compound & space group & method & remark & highest zone-center phonon frequency [cm⁻¹] \\
\hline
SnGeSeTe & R3m & PET-MAD-S 1.6 (machine-learned potential) & doubtful: it relaxed to a cell whose proportions differ from the given one's by over 8%; without LO-TO splitting & 177 \\